First-principles data

HSE06, on the structure from r2SCAN+U predicts that cobalt aluminate (CoAl2O4) in No. 227 has a high-frequency dielectric constant ε∞ of 3.30.